DFT results

orthorhombic Ti3Pt2CuInSn2 [Imm2], (101) surface
functional: r2SCAN
surface energy per unit area: 1.6 J m-2